Q: What does G0W0@ωB97X-D3(BJ)//ωB97X-D3(BJ) give for gaseous MgH(OEt) (name: ethoxohydridomagnesium) (remark: not checked against measurements)?
A: The binding energy of occupied level 2 counted down from the HOMO, degenerate levels counted once is 10.7 eV, the binding energy of occupied level 3 counted down from the HOMO, degenerate levels counted once is 13.1 eV, the binding energy of occupied level 4 counted down from the HOMO, degenerate levels counted once is 13.9 eV, the binding energy of occupied level 5 counted down from the HOMO, degenerate levels counted once is 15.4 eV, the binding energy of occupied level 6 counted down from the HOMO, degenerate levels counted once is 15.7 eV and the binding energy of occupied level 7 counted down from the HOMO, degenerate levels counted once is 19.9 eV.